Rb3Na2Br5 in I4/mmm, +1.5% biaxial strain in the (001) plane / PBE / volume: 38.7 Å³/atom
NiZnO2 in Cm / PET-OMat-S (machine-learned potential) (remark: not the ground state) / shear modulus (Hill average): 21.83 GPa / Young's modulus (Hill average): 61.90 GPa / highest zone-centre vibration of the computed cell: 502.8 cm⁻¹ / Poisson's ratio (Hill average): 0.418 / longitudinal speed of sound in a polycrystal: 5.410 km/s / transverse speed of sound in a polycrystal: 2.032 km/s
PtS in P42/mmc, -0.75% biaxial strain in the (001) plane / PBEsol (remark: doubtful) / calculated band gap: 0.50 eV; vs measured: unstrained PtS (P42/mmc): optical gap 0.8 eV (298 K)
LiAuTe in Fddd / PBE / hole mass (harmonic mean over directions): 0.585 m_e / shear modulus (Hill average): 4.43 GPa / Young's modulus (Hill average): 12.50 GPa / Poisson's ratio (Hill average): 0.409 / longitudinal speed of sound in a polycrystal: 2.062 km/s